DFT results

| formula | symmetry | case | theory | remark | result |
|---|---|---|---|---|---|
| C3SiTa2W2 | C2/m, No. 12 | (010) surface, 4.6 Å film | HSE12s | doubtful: it includes the strain energy of another functional's geometry | surface energy 2.68 J/m2 |
| BNbW | Cmcm, No. 63 | (100) surface, 8.1 Å film | DFT-PBEsol | - | density of states within about 0.2 eV of the Fermi level 0.752 states/eV per atom |
| Cd2ZnS2Te | P3m1 | In substituting for Cd (site 4 of 4), 6.25% In | DFT (r2SCAN) | - | lattice constant a 4.233 Å; lattice constant c 20.59 Å; mean distance from the doped site to its 4 nearest neighbours 2.608 Å; change in volume per atom 0.769 % |
| I3Ni | R-3, No. 148 | 2D slab, 2 layers | PBEsol+DMFT | - | largest lasting moment of a d shell in the paramagnet 0.823 μB; largest instantaneous moment of a d shell 1.287 μB |
| ordered Ga0.5Al0.5As0.25Sb0.75 | P-4m2, No. 115 | - | DFT (r2SCAN) | - | theoretical widest gap near the Fermi level 0.802 eV; theoretical gap between filled and empty levels 0.802 eV |
| L12 Fe3Pt | - | Mg_Pt, 1 in 8 | GAM | - | density of states within about 0.4 eV of the Fermi level 0.978 states/eV per atom; spin polarisation near the Fermi level -75.56 %; net spin moment of the cell 72.79 μB; largest spin moment on one atom 2.962 μB |
| Al2Sc3Zn | P4/mmm, No. 123 | (110) surface, 9.3 Å film | DFT (LDA) | - | work function 3.85 eV |
| GeCu2O4 | Fddd | Te substituting for Ge, 1 in 4 | DFT (r2SCAN) | not the ground state | density of states within about 0.4 eV of the Fermi level 0.089 states/eV per atom; spin polarisation near the Fermi level -33.46 %; net spin moment of the cell 8 μB; largest spin moment on one atom 0.688 μB |
| Li3MnO4 (lithium manganate(V)) | Pmn21, No. 31 | - | SOGGA | - | largest spin moment on one atom 1.618 μB |
| Ba2CaSr6 | C2/m, No. 12 | (100) surface, 18.7 Å film | DFT (LDA) | - | work function 0.93 eV |
| AgNiPt2 | - | film with its surfaces parallel to the (11-20) planes, about 8 Å thick, with Au for the outermost Ag | DFT-PBEsol | - | density of states within about 0.2 eV of the Fermi level 1.383 states/eV per atom; spin polarisation near the Fermi level -52.41 %; largest spin moment on one atom 0.934 μB |
| AgAuCr2Pd4 | I4/mmm, No. 139 | - | DFT-PBEsol | - | density of states within about 0.4 eV of the Fermi level 0.875 states/eV per atom; spin polarisation near the Fermi level 74.16 %; shear modulus (Hill average) 74.94 GPa; Young's modulus (Hill average) 196.4 GPa; highest zone-centre vibration of the computed cell 241.3 cm⁻¹; largest spin moment on one atom 3.209 μB |
| Hf2Se2Te4Ti | - | neutral V_Te (next to 1 Hf and 2 Ti) in a sheet, 27-atom cell | DFT-PBEsol | doubtful | work function 4.74 eV |
| Nb14PtSn | Cmmm, No. 65 | - | DFT (LDA) | - | density of states within about 0.4 eV of the Fermi level 1.043 states/eV per atom |
| cubic KTO | - | Ru_Ta, 1 in 8 | DFT-PBEsol | - | net spin moment of the cell 3 μB; largest spin moment on one atom 1.514 μB |
| HfS9SeSn4 | Cm, No. 8 | - | HSE06+D3(BJ) | doubtful | hole mass (harmonic mean over directions) 0.483 m_e |